{"compound": "acetic acid adsorbed on Si(100)-(2×1), with one NH2 and one H on each dimer, and every NH2 on the same side of the row", "system": "coverage 0.85 per nm², reacted: 1 of its O on 1 Si, 1 of its C on 1 Si, inserted into a surface bond, and in the surface 1 Si-Si bond opened", "method": "r2SCAN+rVV10", "remark": "not checked against measurements; other products may be lower", "adsorption energy with surface reaction, referenced to the gas-phase molecule (exothermic negative) [eV]": -0.99}
{"compound": "Cl2 on hydroxylated monoclinic ZrO2(-111) with 4.5 bridging OH per nm²", "system": "coverage 0.75 per nm², reacted: split into Cl (on Zr) and OHCl (with OH from the surface, on Zr), 1 Cl-Cl bond opened", "method": "ωB97M-V//r2SCAN+rVV10", "remark": "not checked against measurements; other products may be lower", "adsorption energy with surface reaction, referenced to the gas-phase molecule (exothermic negative) [eV]": -0.87}
{"compound": "AlCl3 adsorbed on GaN(10-10) carrying a single OH on every top-layer Ga and a single H on every top-layer N", "system": "coverage 1.01 per nm², reacted: split into AlOHCl2 (with OH from the surface, on O) and Cl (on Ga), 1 Al-Cl bond opened", "method": "rev-vdW-DF2//r2SCAN+rVV10", "remark": "not checked against measurements; counts from the monomer, though the vapour can be largely dimers; other products may be lower", "adsorption energy with surface reaction, referenced to the gas-phase molecule (exothermic negative) [eV]": -2.32}
{"compound": "monatomic F adsorbate on a slab of Co(0001) with H filling every fcc hollow", "system": "coverage 1.19 per nm², reacted: HF (with H from the surface, unbound)", "method": "r2SCAN+rVV10", "remark": "not checked against measurements; other products may be lower", "adsorption energy with surface reaction, referenced to the gas-phase molecule (exothermic negative) [eV]": -3.60}